First-principles data

Crystal, Case, Functional, Remark, Highest occupied level relative to vacuum on the atom side [eV], Lowest unoccupied molecular orbital (LUMO) energy with respect to the vacuum on the atom's side of the sheet [eV]
Hf single atom + V_S(top) in free-standing 1T-HfS2 monolayer, "adsorbed from above, 47-atom sheet supercell", HSE06+rVV10 on r2SCAN+rVV10 geometries, -, -5.04, -4.38
"free-standing monolayer h-BN with a four-atom hole (one N and its three neighbours) whose 6 rim atoms are O-substituted, plus one adsorbed Pt atom", "adsorption geometry, 68-atom sheet under periodic boundary conditions", r2SCAN+rVV10, -, -5.14, -3.53
"Na adatom on freestanding pristine 1H-MoS2 monolayer, biaxially stretched by 6%", "adsorption geometry, 81-atom sheet under periodic boundary conditions", HSE06+rVV10 on r2SCAN+rVV10 geometries, the spin state depends on the k-mesh, -4.99, -4.55
one Nb atom on free-standing monolayer h-BN with a four-atom hole (one N and its three neighbours) whose 6 rim atoms each carry one H, "where it lands, in a periodic sheet of 74 atoms", HSE06+rVV10 on r2SCAN+rVV10 geometries, -, -4.12, -1.85
one Bi atom on free-standing monolayer 1H-WSe2 with O in place of one Se of the upper face, "where it lands from above, in a periodic sheet of 81 atoms", r2SCAN+rVV10, -, -5.18, -3.73
one platinum atom on an unsupported 1H-phase MoS2 monolayer with one sulfur vacancy on the upper side, "adsorbed from above, 80-atom sheet supercell", HSE06+rVV10 on r2SCAN+rVV10 geometries, -, -6.31, -4.29
single Cs atom on freestanding monolayer h-BN with a tetravacancy (one N and its three nearest neighbours missing), "adsorption geometry, 68-atom sheet under periodic boundary conditions", r2SCAN+rVV10, -, -5.18, -4.74
"one Ag atom on free-standing monolayer 1H-WSe2 with two Se vacancies, one in each face and as close as they can be", "where it lands, in a periodic sheet of 79 atoms", r2SCAN+rVV10, -, -4.42, -3.98
single Al atom on freestanding 1H-MoS2 monolayer with an S divacancy formed by removing the top and bottom S atoms of one column, "adsorption geometry, 79-atom sheet under periodic boundary conditions", r2SCAN+rVV10, -, -5.65, -4.85
one Sb atom on free-standing monolayer h-BN with a four-atom hole (one N and its three neighbours) whose 6 rim atoms each carry one H, "where it lands, in a periodic sheet of 74 atoms", HSE06+rVV10 on r2SCAN+rVV10 geometries, -, -6.22, -3.37
"one Ni atom on free-standing monolayer 1H-MoS2 with two S vacancies, one in each face and as close as they can be, at 4% biaxial tension", "where it lands, in a periodic sheet of 79 atoms", HSE06+rVV10 on r2SCAN+rVV10 geometries, -, -6.00, -4.90
one tin atom on an unsupported 1H-phase MoSe2 monolayer with one selenium vacancy on the upper side, "adsorbed from above, 80-atom sheet supercell", HSE06+rVV10 on r2SCAN+rVV10 geometries, -, -5.66, -4.54
"single Au adatom on suspended single-layer 1H-MoS2 containing one S vacancy in its upper face, at 6% biaxial tension", "adsorbed from above, 80-atom sheet supercell", r2SCAN+rVV10, -, -5.59, -5.25
Bi (single atom) / free-standing pristine 1L GaSe, "adsorption geometry, 64-atom sheet under periodic boundary conditions", r2SCAN+rVV10, -, -5.26, -3.55
one W atom on free-standing monolayer 1T-HfSe2 with one Se vacancy in the upper face, "where it lands from above, in a periodic sheet of 47 atoms", r2SCAN+rVV10, -, -5.32, -4.66
"one Ir atom on free-standing monolayer 1H-MoS2 with one S vacancy in the upper face, at 4% biaxial tension", "where it lands from above, in a periodic sheet of 80 atoms", r2SCAN+rVV10, -, -5.69, -5.35